Compound; Symmetry; System; Method; Mean density of states in a window of roughly ±0.4 eV centred on EF [states/eV per atom]
Ti2TaSn; P4/mmm; -; v2-sregTM; 0.829
CaAlF6; Fm-3m; neutral V_F, 32-atom simulation cell; LDA; 0.922